Q: What does r²SCAN on HSE06 geometries give for Lu on Hf's site next to Y on Hf's site in monoclinic HfO2 (P21/c) (charge -1, spin 1/2, about C1 symmetry, nucleus: O with 2 Hf at 1.99 to 2.11 Å and 1 Y at 2.17 Å, 2.92 Å from the atom with the most spin) (remark: this charge is never the stable one)?
A: The quadrupole coupling eQVzz/h of ¹⁷O is -1.19 MHz and the net spin on the atom (in its Voronoi cell) is 0.037 electrons.

Q: What does r²SCAN on HSE06 geometries give for the Cl_O-Oᵢ complex in α-Al₂O₃ (#167) (charge 0, spin 1/2, about C1 symmetry, nucleus: O with 4 Al at 1.78 to 2.03 Å, 2.2 Å from the atom with the most spin) (remark: this charge is never the stable one)?
A: The quadrupole coupling eQVzz/h of ¹⁷O is 1.86 MHz and the net spin on the atom (in its Voronoi cell) is 0.036 electrons.